Relaxed structures from a DFT study of interstitial Cu at the Ga core of the perfect 60° dislocation in GaAs (F-43m)

They can include metastable forms and reference structures, such as a clean host or a free molecule. Learned potentials proposed many of the starting structures, and made any amorphous part.

The defect in the dipole's cell (As288CuGa288, charge -3), relaxed in r2SCAN:
577
Lattice="18.9511 -19.7375 -0.8986 22.6495 19.7375 0.508 0 0 16.0337" pbc="T T T"
As 24.788 -0.441 -0.222
As 23.001 -3.714 0.009
Ga 18.329 -2.879 0
Ga 25.306 -2.874 0.016
Ga 23.174 -6.174 0.137
As 16.093 -3.755 0.086
As 20.652 -16.857 0.201
Ga 23.028 -16.023 0.2
As 23.192 -13.556 0.228
Ga 25.557 -12.76 0.249
As 25.609 -10.27 0.225
Ga 20.923 -9.454 0.216
As 20.866 -6.995 0.159
As 27.962 -6.907 0.205
Ga 16.261 -6.195 0.22
As 30.349 -3.393 0.189
Ga 16.119 -16.038 0.253
As 16.275 -13.583 0.316
Ga 18.577 -12.742 0.256
As 18.618 -10.287 0.259
Ga 27.956 -9.424 0.27
Ga 30.304 -5.949 0.281
Ga 14.06 -9.487 0.379
As 14.006 -7.064 0.385
Ga 11.64 -3.02 0.413
As 11.135 -0.646 0.389
As 11.777 -10.3 0.505
Ga 32.927 -2.69 0.48
Ga 9.469 -6.373 0.618
As 33.599 -0.283 0.624
As 7.158 -7.054 0.724
As 9.467 -3.99 0.743
As 40.456 -0.436 0.66
Ga 35.966 0.428 0.651
As 36.467 2.862 0.819
Ga 5.166 -2.855 0.878
Ga 1.212 0.445 1.044
Ga 32.109 3.93 0.998
As 32.12 6.33 1.048
Ga 34.429 7.028 0.951
As 5.707 -0.441 1.07
Ga 8.13 0.335 1.07
As 8.821 2.743 1.134
As 29.861 3.121 1.198
Ga 27.566 7.056 1.229
Ga 29.808 10.274 1.162
Ga 11.358 3.454 1.284
As 11.317 6.006 1.255
Ga 13.65 6.933 1.343
As 13.658 9.453 1.282
As 27.52 9.482 1.256
Ga 25.328 13.592 1.345
Ga 25.456 3.725 1.406
As 18.405 6.152 1.42
As 25.313 6.177 1.353
Ga 20.711 6.982 1.415
As 20.669 9.445 1.384
Ga 16.002 10.278 1.357
Ga 22.972 10.282 1.356
As 23.025 12.74 1.382
As 16.067 12.764 1.356
Ga 18.423 13.563 1.399
As 25.501 16.043 1.421
As 16.255 2.837 1.482
As 23.211 2.858 1.518
Ga 18.557 3.686 1.51
As 18.631 16.025 1.46
Ga 21 16.868 1.468
As 14.443 -0.541 1.554
Ga 30.264 0.734 1.601
Ga 16.671 0.39 1.681
As 21.351 -0.442 1.762
Ga 23.61 0.415 1.752
As 28.158 -0.354 1.855
As 19.509 -3.718 2.025
Ga 21.785 -2.883 1.986
As 26.587 -3.66 2.06
Ga 14.927 -2.927 2.073
Ga 28.917 -2.726 2.118
As 17.201 -16.882 2.245
Ga 19.534 -16.024 2.212
Ga 22.037 -12.735 2.233
As 22.088 -10.27 2.222
Ga 24.419 -9.453 2.22
As 17.412 -7.017 2.224
As 24.381 -6.981 2.157
Ga 19.691 -6.173 2.156
Ga 26.707 -6.131 2.184
As 19.707 -13.565 2.253
Ga 15.166 -12.742 2.334
As 29.12 -10.309 2.293
Ga 17.474 -9.464 2.269
As 31.475 -6.87 2.312
As 15.19 -10.304 2.367
Ga 12.864 -6.269 2.407
As 12.746 -3.857 2.395
Ga 10.632 -9.529 2.533
Ga 33.853 -6.101 2.45
As 34.022 -3.622 2.5
As 10.609 -7.13 2.593
Ga 36.452 -2.855 2.569
Ga 32.463 0.673 2.636
As 36.997 -0.43 2.666
Ga 39.364 0.418 2.668
Ga 6.072 -6.21 2.753
Ga 8.46 -3.094 2.791
Ga 35.428 3.76 2.839
As 6.158 -3.778 2.854
As 35.526 6.19 2.93
As 2.277 -0.412 3.045
As 33.144 3.027 2.958
As 9.047 -0.728 3.095
Ga 4.651 0.439 3.074
As 5.206 2.865 3.1
Ga 7.653 3.622 3.136
Ga 30.986 7.096 3.079
As 30.96 9.503 3.141
Ga 28.743 3.909 3.2
As 7.762 6.114 3.159
As 28.7 6.318 3.238
Ga 10.141 6.9 3.238
As 12.677 2.708 3.322
As 24.113 9.453 3.35
Ga 12.488 10.339 3.264
Ga 26.397 10.295 3.28
As 26.426 12.735 3.328
Ga 13.149 0.242 3.441
As 26.577 2.92 3.442
Ga 14.991 3.64 3.446
As 14.879 6.125 3.369
As 21.884 6.158 3.423
Ga 17.205 6.969 3.411
Ga 24.165 7.002 3.362
As 17.18 9.446 3.369
Ga 19.507 10.267 3.388
As 19.571 12.732 3.401
Ga 21.898 13.568 3.397
Ga 24.431 16.895 3.441
As 19.769 2.858 3.538
Ga 22.045 3.7 3.509
As 22.099 16.025 3.462
As 17.893 -0.445 3.732
Ga 20.153 0.411 3.729
As 24.777 -0.429 3.818
Ga 26.99 0.504 3.78
As 23.002 -3.709 4.019
Ga 18.329 -2.879 4.009
Ga 25.308 -2.865 4.022
Ga 23.174 -6.17 4.146
As 16.093 -3.754 4.095
As 20.644 -16.859 4.208
Ga 23.023 -16.025 4.208
As 23.189 -13.559 4.237
As 25.605 -10.274 4.234
Ga 20.922 -9.453 4.224
As 20.866 -6.993 4.167
As 27.955 -6.915 4.211
Ga 16.261 -6.195 4.228
As 30.324 -3.42 4.182
Ga 16.11 -16.04 4.259
As 16.269 -13.584 4.323
Ga 25.554 -12.763 4.258
Ga 18.572 -12.743 4.264
As 18.617 -10.287 4.267
Ga 27.952 -9.429 4.279
Ga 30.295 -5.964 4.286
Ga 14.061 -9.486 4.387
As 14.006 -7.063 4.393
Ga 11.643 -3.021 4.421
As 11.137 -0.648 4.394
As 11.779 -10.298 4.513
Ga 32.867 -2.721 4.498
Ga 9.471 -6.373 4.626
As 33.475 -0.297 4.649
As 7.16 -7.056 4.732
As 40.428 -0.434 4.669
Ga 35.885 0.439 4.658
As 9.469 -3.991 4.752
As 36.452 2.864 4.825
Ga 5.169 -2.854 4.883
Ga 32.132 3.947 4.992
Ga 34.435 7.031 4.956
As 5.715 -0.441 5.075
Ga 8.135 0.336 5.076
Ga 1.196 0.443 5.053
As 8.823 2.745 5.142
As 32.125 6.343 5.059
As 29.885 3.133 5.181
Ga 29.813 10.272 5.17
Ga 11.361 3.455 5.29
As 11.317 6.007 5.263
Ga 13.65 6.934 5.348
Ga 27.561 7.072 5.266
As 13.657 9.455 5.288
As 27.52 9.495 5.277
Ga 25.329 13.591 5.345
Ga 25.442 3.749 5.436
As 18.406 6.151 5.428
As 25.308 6.194 5.372
Ga 20.712 6.981 5.422
As 20.67 9.443 5.39
Ga 16 10.284 5.363
Ga 22.973 10.28 5.362
As 23.028 12.736 5.388
As 16.06 12.772 5.362
Ga 18.42 13.565 5.407
As 25.505 16.041 5.424
As 16.257 2.836 5.491
As 23.206 2.863 5.537
Ga 18.559 3.685 5.519
As 18.621 16.028 5.468
Ga 20.991 16.868 5.476
As 14.445 -0.54 5.564
Ga 16.675 0.39 5.692
As 21.343 -0.44 5.78
As 28.252 -0.352 5.8
Ga 23.595 0.421 5.778
As 19.511 -3.717 6.034
Ga 21.787 -2.879 5.997
Ga 30.258 0.898 6.002
As 26.596 -3.65 6.065
Ga 14.928 -2.926 6.083
Ga 28.942 -2.758 6.13
Ga 19.53 -16.025 6.218
Ga 22.036 -12.734 6.241
As 22.089 -10.268 6.23
Ga 24.42 -9.45 6.228
As 17.414 -7.015 6.232
As 24.384 -6.975 6.165
Ga 19.692 -6.17 6.165
Ga 26.713 -6.127 6.191
As 17.193 -16.884 6.251
As 19.705 -13.565 6.26
Ga 15.172 -12.736 6.344
As 29.119 -10.311 6.302
Ga 17.477 -9.461 6.277
As 31.472 -6.874 6.319
As 15.193 -10.299 6.376
Ga 12.866 -6.268 6.416
As 12.747 -3.855 6.405
Ga 10.635 -9.529 6.542
Ga 33.849 -6.103 6.462
As 34.009 -3.621 6.512
As 10.61 -7.129 6.603
Ga 36.438 -2.855 6.577
As 36.935 -0.421 6.672
Ga 39.329 0.42 6.675
Ga 32.548 0.711 6.723
Ga 6.073 -6.205 6.759
Ga 8.461 -3.092 6.798
As 6.159 -3.775 6.861
Ga 35.451 3.777 6.853
As 35.532 6.204 6.941
As 2.286 -0.416 7.04
As 33.164 3.067 6.971
As 9.049 -0.726 7.103
Ga 4.657 0.438 7.076
As 5.207 2.865 7.105
Ga 7.652 3.622 7.143
Ga 30.994 7.1 7.094
Ga 28.778 3.88 7.231
As 7.761 6.114 7.167
Ga 10.141 6.899 7.247
As 30.962 9.506 7.152
As 12.675 2.71 7.331
As 28.717 6.298 7.255
Ga 12.487 10.336 7.273
Ga 26.387 10.32 7.288
As 26.422 12.752 7.335
Ga 13.147 0.243 7.447
As 26.596 2.921 7.446
As 14.878 6.126 7.376
As 21.88 6.162 7.434
Ga 17.205 6.969 7.417
Ga 24.157 7.011 7.379
As 17.18 9.445 7.373
As 24.11 9.46 7.361
Ga 19.507 10.265 7.394
As 19.573 12.729 7.404
Ga 21.9 13.565 7.402
Ga 24.435 16.89 7.444
Ga 14.99 3.641 7.452
Ga 22.043 3.704 7.525
As 22.103 16.022 7.463
As 19.768 2.859 7.551
As 17.894 -0.443 7.746
Ga 20.154 0.413 7.746
As 24.828 -0.423 7.811
Ga 27.056 0.511 7.767
As 23.011 -3.703 8.027
Ga 18.332 -2.877 8.019
Ga 25.32 -2.863 8.033
As 16.095 -3.753 8.104
As 20.648 -16.858 8.211
Ga 23.025 -16.024 8.213
As 23.189 -13.558 8.244
As 25.604 -10.273 8.242
Ga 20.925 -9.45 8.233
As 20.871 -6.989 8.175
As 27.954 -6.916 8.22
Ga 16.263 -6.193 8.237
Ga 23.179 -6.165 8.155
As 30.327 -3.435 8.2
Ga 16.12 -16.037 8.271
As 16.273 -13.581 8.333
Ga 25.553 -12.763 8.266
Ga 18.576 -12.74 8.273
As 18.62 -10.284 8.276
Ga 27.951 -9.431 8.288
Ga 30.295 -5.978 8.298
Ga 14.064 -9.484 8.396
As 14.008 -7.061 8.402
Ga 11.642 -3.018 8.43
As 11.137 -0.645 8.405
As 11.781 -10.296 8.523
Ga 32.848 -2.734 8.517
Ga 9.472 -6.369 8.634
As 40.453 -0.438 8.646
As 7.16 -7.048 8.739
As 33.427 -0.295 8.743
Ga 35.872 0.449 8.699
As 9.469 -3.987 8.76
As 36.461 2.868 8.839
Ga 5.169 -2.855 8.892
Ga 1.212 0.444 9.044
Ga 32.141 3.944 9.019
Ga 34.437 7.033 8.971
As 5.712 -0.441 9.083
Ga 8.132 0.335 9.084
As 32.127 6.342 9.076
As 8.821 2.744 9.151
As 29.912 3.095 9.238
Ga 29.812 10.281 9.176
Ga 11.358 3.455 9.299
As 11.316 6.006 9.272
Ga 27.552 7.097 9.254
As 13.656 9.452 9.297
As 27.515 9.513 9.273
As 18.403 6.154 9.436
As 25.311 6.193 9.376
Ga 13.649 6.933 9.358
Ga 20.708 6.984 9.432
As 20.668 9.445 9.399
Ga 16.001 10.276 9.368
Ga 22.971 10.283 9.374
As 23.026 12.74 9.398
As 16.066 12.76 9.363
Ga 18.423 13.561 9.41
Ga 25.328 13.594 9.359
As 25.504 16.043 9.434
As 16.253 2.839 9.5
As 23.22 2.865 9.544
Ga 18.555 3.688 9.528
Ga 25.46 3.744 9.453
As 18.629 16.023 9.462
Ga 20.999 16.865 9.477
As 14.441 -0.539 9.572
Ga 16.669 0.391 9.7
As 21.374 -0.433 9.785
As 28.278 -0.349 9.82
Ga 23.638 0.425 9.781
As 19.518 -3.711 10.043
Ga 21.796 -2.875 10.006
As 26.606 -3.646 10.077
Ga 14.928 -2.924 10.091
Ga 19.541 -16.02 10.226
Ga 22.041 -12.731 10.25
As 22.092 -10.266 10.238
Ga 24.423 -9.447 10.237
As 17.418 -7.011 10.241
As 24.388 -6.972 10.174
Ga 19.697 -6.166 10.173
Ga 26.716 -6.124 10.202
Ga 28.957 -2.758 10.157
As 17.211 -16.878 10.258
As 19.712 -13.561 10.268
As 29.119 -10.313 10.31
Ga 17.481 -9.457 10.286
As 31.477 -6.883 10.327
Ga 15.179 -12.73 10.354
As 15.197 -10.295 10.386
Ga 12.868 -6.264 10.425
As 12.747 -3.852 10.413
Ga 30.191 0.954 10.374
Ga 33.857 -6.123 10.463
As 34.035 -3.649 10.497
Ga 10.638 -9.52 10.551
As 10.612 -7.122 10.611
Ga 36.465 -2.864 10.577
As 37.041 -0.439 10.633
Ga 39.397 0.422 10.656
Ga 6.072 -6.206 10.77
Ga 8.459 -3.092 10.808
As 6.157 -3.775 10.871
Ga 32.606 0.736 10.868
Ga 35.475 3.784 10.87
As 2.28 -0.412 11.048
As 33.185 3.099 11.003
As 35.539 6.21 10.955
As 9.045 -0.727 11.112
Ga 4.653 0.439 11.085
As 5.205 2.865 11.113
Ga 30.99 7.123 11.101
Ga 7.651 3.622 11.152
Ga 28.798 3.975 11.245
As 7.76 6.113 11.175
As 28.699 6.369 11.245
As 30.965 9.525 11.158
As 12.673 2.71 11.34
Ga 10.14 6.898 11.256
Ga 12.487 10.332 11.283
Ga 26.39 10.311 11.301
As 26.422 12.747 11.346
As 14.876 6.127 11.386
As 21.881 6.161 11.44
Ga 17.203 6.969 11.427
Ga 24.161 7.006 11.387
As 17.179 9.445 11.383
As 24.11 9.458 11.37
Ga 19.506 10.266 11.404
As 19.572 12.731 11.413
Ga 21.899 13.568 11.412
Ga 13.145 0.243 11.458
As 26.631 2.94 11.455
Ga 14.987 3.642 11.462
Ga 22.043 3.703 11.53
As 22.103 16.025 11.471
Ga 24.434 16.895 11.454
As 19.767 2.86 11.554
As 17.893 -0.442 11.746
Ga 20.154 0.413 11.741
As 24.847 -0.415 11.838
Ga 27.079 0.521 11.78
As 23.019 -3.698 12.036
Ga 18.331 -2.876 12.025
Ga 25.331 -2.859 12.046
As 16.095 -3.751 12.111
As 20.651 -16.857 12.222
Ga 23.026 -16.025 12.223
As 25.606 -10.273 12.25
Ga 20.928 -9.447 12.241
As 20.874 -6.986 12.184
As 27.96 -6.914 12.229
Ga 16.264 -6.191 12.245
Ga 23.183 -6.162 12.164
As 30.351 -3.428 12.213
Ga 16.14 -16.028 12.282
As 16.283 -13.574 12.342
As 23.191 -13.558 12.253
Ga 25.555 -12.763 12.274
Ga 18.584 -12.735 12.282
As 18.624 -10.28 12.285
Ga 27.953 -9.429 12.296
Ga 30.304 -5.973 12.305
Ga 14.065 -9.481 12.406
As 14.009 -7.059 12.411
Ga 11.641 -3.019 12.439
As 11.134 -0.646 12.412
As 11.783 -10.29 12.532
Ga 32.907 -2.769 12.508
Ga 9.471 -6.371 12.644
As 7.159 -7.051 12.75
As 33.735 -0.392 12.656
As 40.456 -0.434 12.664
Ga 36.072 0.445 12.668
As 9.467 -3.988 12.769
Ga 5.167 -2.854 12.902
Cu 30.579 0.791 12.854
As 36.49 2.88 12.852
Ga 32.103 3.978 13.021
Ga 34.437 7.039 12.981
As 5.708 -0.44 13.093
Ga 8.13 0.335 13.094
Ga 1.213 0.444 13.06
As 32.123 6.368 13.082
As 8.82 2.744 13.159
As 29.912 3.041 13.154
Ga 29.81 10.278 13.189
Ga 11.357 3.455 13.309
As 11.316 6.006 13.281
Ga 27.554 7.086 13.281
As 13.657 9.453 13.308
As 27.514 9.506 13.292
As 18.404 6.153 13.445
As 25.31 6.184 13.385
Ga 13.649 6.934 13.368
Ga 20.71 6.983 13.44
As 20.668 9.445 13.408
Ga 16.001 10.276 13.381
Ga 22.971 10.283 13.382
As 23.025 12.74 13.407
As 16.066 12.761 13.376
Ga 18.424 13.56 13.421
Ga 25.327 13.593 13.368
As 25.501 16.044 13.444
As 16.254 2.837 13.507
As 23.214 2.864 13.546
Ga 18.556 3.687 13.535
Ga 25.46 3.732 13.454
As 18.636 16.022 13.474
Ga 21.004 16.869 13.487
As 14.443 -0.54 13.58
Ga 16.672 0.39 13.706
As 21.349 -0.44 13.783
As 28.401 -0.336 13.838
Ga 23.604 0.421 13.779
As 19.513 -3.715 14.049
Ga 21.79 -2.88 14.011
As 26.602 -3.654 14.09
Ga 14.927 -2.926 14.099
Ga 28.944 -2.754 14.149
Ga 19.544 -16.021 14.238
As 22.092 -10.267 14.247
Ga 24.423 -9.449 14.245
As 17.416 -7.014 14.249
As 24.387 -6.975 14.183
Ga 19.694 -6.169 14.181
Ga 26.716 -6.128 14.209
As 17.216 -16.879 14.273
As 19.713 -13.562 14.279
Ga 22.042 -12.732 14.259
As 29.12 -10.31 14.319
Ga 17.479 -9.46 14.295
As 31.478 -6.872 14.341
Ga 15.176 -12.734 14.361
As 15.195 -10.298 14.393
Ga 12.864 -6.268 14.433
As 12.745 -3.855 14.421
Ga 33.859 -6.118 14.479
As 34.045 -3.643 14.525
Ga 10.63 -9.529 14.56
As 10.608 -7.129 14.62
Ga 36.474 -2.861 14.588
Ga 32.72 0.692 14.562
As 37.056 -0.44 14.686
Ga 39.405 0.419 14.688
Ga 6.071 -6.206 14.779
Ga 8.458 -3.092 14.816
As 6.156 -3.775 14.88
Ga 35.447 3.776 14.876
As 33.158 3.069 14.974
As 35.537 6.203 14.959
As 9.046 -0.727 15.122
As 2.279 -0.412 15.063
Ga 4.651 0.439 15.097
As 5.206 2.865 15.123
Ga 30.975 7.102 15.111
Ga 30.395 0.35 15.213
Ga 7.651 3.622 15.162
Ga 28.796 3.834 15.194
As 7.761 6.114 15.184
As 28.71 6.265 15.239
As 30.957 9.507 15.17
As 12.674 2.709 15.348
Ga 10.14 6.9 15.265
Ga 12.488 10.338 15.294
Ga 26.389 10.313 15.312
As 26.607 2.877 15.45
As 14.878 6.126 15.394
As 21.881 6.16 15.449
Ga 17.205 6.969 15.436
Ga 24.161 7.004 15.392
As 17.18 9.445 15.394
As 24.11 9.456 15.378
Ga 19.507 10.267 15.413
As 19.572 12.732 15.424
As 26.421 12.748 15.357
Ga 21.898 13.569 15.421
Ga 13.145 0.242 15.465
Ga 14.988 3.641 15.47
Ga 22.042 3.701 15.535
As 22.1 16.027 15.484
Ga 24.432 16.894 15.465
As 19.766 2.858 15.562
As 17.892 -0.445 15.756
Ga 20.153 0.411 15.751
Ga 27.034 0.434 15.766
